* wurtzite ZnTe [No. 186]: r²SCAN (remark: doubtful) lowest zone-center optical phonon frequency (negative if imaginary) 42.51 cm⁻¹
* tetragonal RhAuPb4 [No. 97]: PET-OMat-S (machine-learned potential) lowest zone-center optical phonon frequency (negative if imaginary) 33.42 cm⁻¹